Relaxed structures from a DFT study of these cases:
- tricarbonyl(trimethylenemethane)ruthenium adsorbed on α-cristobalite SiO2(101) with 4.9 single silanols per nm²
- the reaction O-H* + Ru(tmm)(CO)3 → O-Ru(CO)3(tmm·H)* (Ru(tmm)(CO)3 = tricarbonyl(trimethylenemethane)ruthenium) on α-cristobalite SiO2(101) with 4.9 single silanols per nm²
- the reaction Ru(tmm)(CO)3 → Ru(tmm)(CO)2* + CO (Ru(tmm)(CO)3 = tricarbonyl(trimethylenemethane)ruthenium) on α-cristobalite SiO2(101) with 4.9 single silanols per nm²

They can include metastable forms and reference structures, such as a clean host or a free molecule. Learned potentials proposed many of the starting structures, and made any amorphous part.

A slab (C7H22O67RuSi32), relaxed in r2SCAN+rVV10 with the first 40 atoms held:
129
Lattice="12.8567 0 0 -2.0524 12.6918 0 0 0 30" pbc="T T F"
H 7.08 2.814 6
H 3.353 5.987 6
H -0.375 9.16 6
H 8.755 12.333 6
H 1.73 0.184 6.474
H 10.859 3.357 6.474
H 7.132 6.53 6.474
H 3.405 9.703 6.474
O 5.86 1.102 7.332
O 2.133 4.275 7.332
O 11.262 7.448 7.332
O 7.535 10.621 7.332
Si 6.589 2.542 7.355
Si 2.862 5.715 7.355
Si -0.866 8.888 7.355
Si 8.264 12.061 7.355
Si 2.254 0.294 7.843
O 9.266 0.518 7.774
Si 11.383 3.467 7.843
O 5.539 3.691 7.774
Si 7.656 6.64 7.843
O 1.812 6.864 7.774
Si 3.929 9.813 7.843
O 10.942 10.037 7.774
O 0 2.816 7.898
O 9.129 5.989 7.898
O 5.402 9.162 7.898
O 1.675 12.335 7.898
Si 5.232 0.017 8.345
O 2.383 1.84 8.29
Si 1.505 3.19 8.345
O 11.512 5.013 8.29
Si 10.634 6.363 8.345
O 7.785 8.186 8.29
Si 6.907 9.536 8.345
O 4.058 11.358 8.29
O 7.806 2.577 8.414
O 4.078 5.75 8.414
O 0.351 8.923 8.414
O 9.48 12.096 8.414
Si 10.775 11.24 8.845
Si 9.106 1.718 8.855
O 10.408 2.675 8.863
Si 5.378 4.895 8.858
O 6.683 5.845 8.864
Si 1.647 8.066 8.856
O 2.954 9.016 8.865
O -0.774 12.189 8.866
O 1.524 3.824 9.824
O 10.669 7.001 9.823
O 6.966 10.165 9.822
O 5.275 0.603 9.856
O 10.517 10.677 10.333
O 8.924 1.151 10.355
O 5.183 4.363 10.375
O 1.416 7.523 10.361
O 0.086 2.107 11.218
O 9.243 5.296 11.222
O 5.463 8.514 11.214
Si 4.645 0.341 11.321
Si 0.856 3.533 11.256
Si 10.009 6.723 11.263
Si 6.288 9.912 11.256
O 1.747 11.648 11.281
O -0.17 4.721 11.62
O 8.972 7.906 11.612
O 5.307 11.146 11.571
O 3.645 1.574 11.655
Si 11.043 10.836 11.85
Si 9.381 1.342 11.896
Si 5.66 4.57 11.912
Si 1.912 7.677 11.896
O 3.392 7.063 12.046
O -0.35 10.178 11.967
O 10.859 0.725 12.142
O 7.133 3.955 12.135
O 9.501 2.905 12.293
O -1.661 12.393 12.285
Si 12.411 1.083 12.365
O 2.024 3.527 12.371
Si 8.687 4.295 12.375
O 5.747 6.122 12.35
O 11.171 6.739 12.385
Si 4.912 7.509 12.367
O 2.007 9.225 12.367
O 7.439 9.856 12.39
Si 1.157 10.596 12.367
O 5.761 0.288 12.491
O 8.331 0.578 12.845
Si 3.375 2.731 12.751
Si -0.384 5.859 12.755
O 0.898 6.838 12.84
Si 8.778 9.026 12.766
O 10.014 10.069 12.825
Si 5.083 12.154 12.835
O 4.624 3.747 12.856
O -0.224 1.786 13.826
O 8.883 5.006 13.83
O 5.087 8.215 13.817
H 5.124 9.185 13.865
O 1.246 11.245 13.861
H 0.917 12.146 13.95
H 9.795 5.071 14.148
H 0.684 1.781 14.158
O 3.003 2.041 14.184
O -0.738 5.14 14.174
H 8.393 7.413 14.25
O 8.647 8.342 14.228
O 5.051 11.281 14.157
H -0.446 4.228 14.282
H 7.477 10.882 14.387
H 3.689 1.909 14.844
H 7.703 12.561 14.901
C 7.725 11.523 15.226
O 2.514 8.966 15.525
H 8.742 11.277 15.549
C 3.275 9.791 15.693
H 6.683 9.175 15.983
C 3.361 12.687 16.037
O 4.759 0.935 16.087
Ru 4.525 11.197 16.175
C 6.828 11.275 16.39
H 8.577 0.674 16.716
C 6.369 9.962 16.661
C 6.279 12.375 17.077
H 6.186 9.648 17.682
C 4.037 10.969 17.956
H 6.05 12.317 18.134
O 3.727 10.829 19.049

A slab (H16O64Si32), relaxed in r2SCAN+rVV10 with the first 40 atoms held:
112
Lattice="12.8567 0 0 -2.0524 12.6918 0 0 0 30" pbc="T T F"
H 7.08 2.814 6
H 3.353 5.987 6
H -0.375 9.16 6
H 8.755 12.333 6
H 1.73 0.184 6.474
H 10.859 3.357 6.474
H 7.132 6.53 6.474
H 3.405 9.703 6.474
O 5.86 1.102 7.332
O 2.133 4.275 7.332
O 11.262 7.448 7.332
O 7.535 10.621 7.332
Si 6.589 2.542 7.355
Si 2.862 5.715 7.355
Si -0.866 8.888 7.355
Si 8.264 12.061 7.355
Si 2.254 0.294 7.843
O 9.266 0.518 7.774
Si 11.383 3.467 7.843
O 5.539 3.691 7.774
Si 7.656 6.64 7.843
O 1.812 6.864 7.774
Si 3.929 9.813 7.843
O 10.942 10.037 7.774
O 0 2.816 7.898
O 9.129 5.989 7.898
O 5.402 9.162 7.898
O 1.675 12.335 7.898
Si 5.232 0.017 8.345
O 2.383 1.84 8.29
Si 1.505 3.19 8.345
O 11.512 5.013 8.29
Si 10.634 6.363 8.345
O 7.785 8.186 8.29
Si 6.907 9.536 8.345
O 4.058 11.358 8.29
O 7.806 2.577 8.414
O 4.078 5.75 8.414
O 0.351 8.923 8.414
O 9.48 12.096 8.414
Si 1.645 8.064 8.85
Si 9.106 1.72 8.855
O 10.408 2.674 8.864
Si 5.377 4.894 8.855
O 6.68 5.847 8.864
O 2.953 9.014 8.865
Si 10.781 11.238 8.853
O -0.775 12.195 8.863
O 5.256 0.653 9.827
O 1.533 3.833 9.822
O 10.657 7.008 9.821
O 6.933 10.148 9.838
O 1.404 7.486 10.337
O 8.917 1.158 10.359
O 5.185 4.343 10.364
O 10.602 10.667 10.352
O 0.077 2.159 11.225
O 9.202 5.34 11.227
O 1.775 11.658 11.244
Si 4.593 0.393 11.27
Si 0.858 3.577 11.259
Si 9.986 6.76 11.261
O 5.452 8.523 11.285
Si 6.28 9.919 11.293
O 3.566 1.594 11.61
O -0.167 4.777 11.596
O 8.968 7.963 11.601
O 5.28 11.147 11.611
Si 9.393 1.367 11.896
Si 5.652 4.53 11.904
Si 1.91 7.666 11.862
Si 11.076 10.876 11.888
O 3.381 7.023 12.017
O 10.866 0.759 12.137
O 7.131 3.936 12.138
O -0.307 10.266 12.135
O 9.505 2.933 12.279
O 5.747 6.087 12.339
O 2.057 9.225 12.26
O -1.665 12.442 12.265
O 5.754 0.424 12.397
Si 12.415 1.128 12.372
O 2.018 3.591 12.388
Si 8.678 4.315 12.374
O 11.149 6.771 12.385
Si 4.894 7.459 12.368
O 7.435 9.921 12.423
Si 1.245 10.617 12.378
Si 3.334 2.724 12.748
Si -0.398 5.896 12.746
O 8.343 0.584 12.845
O 4.609 3.716 12.838
O 0.882 6.883 12.836
Si 8.773 9.071 12.775
O 10.021 10.1 12.827
Si 5.031 12.265 12.756
O -0.215 1.828 13.829
O 8.892 5.024 13.829
O 5.021 8.195 13.817
O 1.481 11.291 13.843
H 0.685 1.773 14.178
O 2.977 2.016 14.171
H 9.795 4.996 14.177
O -0.754 5.168 14.159
H 8.681 7.388 14.234
O 8.581 8.345 14.207
H 2.387 11.248 14.177
O 4.687 11.54 14.173
H -0.404 4.282 14.303
H 3.381 1.163 14.361
H 5.117 10.697 14.35
H 5.283 7.663 14.572

A slab (C6H22O66RuSi32), relaxed in r2SCAN+rVV10 with the first 40 atoms held:
127
Lattice="12.8567 0 0 -2.0524 12.6918 0 0 0 30" pbc="T T F"
H 7.08 2.814 6
H 3.353 5.987 6
H -0.375 9.16 6
H 8.755 12.333 6
H 1.73 0.184 6.474
H 10.859 3.357 6.474
H 7.132 6.53 6.474
H 3.405 9.703 6.474
O 5.86 1.102 7.332
O 2.133 4.275 7.332
O 11.262 7.448 7.332
O 7.535 10.621 7.332
Si 6.589 2.542 7.355
Si 2.862 5.715 7.355
Si -0.866 8.888 7.355
Si 8.264 12.061 7.355
Si 2.254 0.294 7.843
O 9.266 0.518 7.774
Si 11.383 3.467 7.843
O 5.539 3.691 7.774
Si 7.656 6.64 7.843
O 1.812 6.864 7.774
Si 3.929 9.813 7.843
O 10.942 10.037 7.774
O 0 2.816 7.898
O 9.129 5.989 7.898
O 5.402 9.162 7.898
O 1.675 12.335 7.898
Si 5.232 0.017 8.345
O 2.383 1.84 8.29
Si 1.505 3.19 8.345
O 11.512 5.013 8.29
Si 10.634 6.363 8.345
O 7.785 8.186 8.29
Si 6.907 9.536 8.345
O 4.058 11.358 8.29
O 7.806 2.577 8.414
O 4.078 5.75 8.414
O 0.351 8.923 8.414
O 9.48 12.096 8.414
Si 9.105 1.716 8.85
Si 10.782 11.239 8.85
O 10.405 2.676 8.866
Si 5.379 4.894 8.858
O 6.683 5.847 8.864
Si 1.646 8.064 8.851
O 2.953 9.014 8.865
O -0.775 12.197 8.862
O 5.258 0.658 9.825
O 1.53 3.835 9.823
O 10.635 7.014 9.821
O 6.941 10.159 9.831
O 8.913 1.109 10.335
O 1.4 7.489 10.341
O 10.611 10.665 10.348
O 5.204 4.352 10.373
O 0.057 2.18 11.226
O 5.466 8.514 11.25
O 1.788 11.665 11.248
Si 4.604 0.401 11.273
Si 0.858 3.587 11.262
O 9.217 5.369 11.278
Si 9.985 6.8 11.277
Si 6.272 9.918 11.276
O 3.577 1.6 11.615
O -0.158 4.796 11.601
O 8.979 8.002 11.639
O 5.258 11.137 11.586
Si 9.397 1.32 11.864
Si 5.656 4.553 11.919
Si 1.926 7.669 11.861
Si -1.757 10.892 11.875
O 3.393 7.024 11.999
O 10.874 0.727 12.116
O -0.291 10.271 12.13
O 9.501 2.897 12.199
O 7.139 3.955 12.163
O -1.632 12.462 12.234
O 5.754 6.106 12.35
O 2.069 9.228 12.257
O 5.77 0.432 12.396
Si 12.415 1.127 12.36
O 2.016 3.588 12.392
Si 8.696 4.28 12.354
O 11.17 6.818 12.378
Si 4.901 7.481 12.367
O 7.42 9.942 12.414
Si 1.261 10.621 12.38
Si -0.391 5.924 12.739
Si 5.029 12.241 12.75
O 8.355 0.551 12.834
Si 3.341 2.731 12.752
O 4.609 3.73 12.838
O 0.902 6.886 12.847
Si 8.769 9.135 12.791
O 10.04 10.138 12.827
O -0.24 1.809 13.827
O 5.01 8.263 13.781
O 1.491 11.292 13.846
O 9.028 4.882 13.851
H 9.977 4.983 14.051
O -0.827 5.209 14.142
H 0.653 1.753 14.193
O 2.996 2.027 14.179
O 8.512 8.487 14.248
H 2.393 11.245 14.191
O 4.687 11.502 14.156
H 7.065 2.279 14.322
H 5.054 10.62 14.292
H 3.405 1.176 14.37
H -0.416 4.371 14.38
H 5.24 7.746 14.568
H 9.248 8.127 14.748
H 9.362 2.047 15.273
C 6.76 2.724 15.262
H 5.696 2.875 15.396
C 6.66 5.786 15.775
O 5.762 6.519 15.846
Ru 8.008 4.504 15.855
C 8.993 2.498 16.19
C 7.587 2.555 16.41
C 9.211 5.589 16.822
H 9.655 2.457 17.045
C 7.209 3.403 17.518
O 9.901 6.227 17.487
H 6.154 3.568 17.702
H 7.837 3.408 18.401
